DFT results

## hexagonal WP (tungsten monophosphide) (P-6m2, No. 187), at p = 2.5 GPa
GGA-PBEsol results
lattice constant a: 3.200 Å
lattice constant c: 3.189 Å
density: 12.61 g/cm³
mean distance to the nearest neighbour: 2.440 Å
experimental value: WP (MnP type, Pnma) at ambient pressure: density = 12.06 g/cm³ (direct density measurement)

## tetragonal AlVO<sub>4</sub> (aluminium orthovanadate) (P-42<sub>1</sub>m, No. 113), at p = 16 GPa
PBE0 results
calculated band gap: 2.82 eV

## orthorhombic PtSi<sub>2</sub>C<sub>2</sub>Sn (Imm2, No. 44), +2% strain along [100], no Poisson relaxation
GGA-PBE results
remark: doubtful
density of states within about 0.2 eV of the Fermi level: 0.154 states/eV per atom

## orthorhombic lutetium scandium indium nitride (LuScInN<sub>3</sub>) (Imm2, No. 44)
PET-MAD-S 1.6+D3(BJ) (machine-learned potential) results
bulk modulus: 184 GPa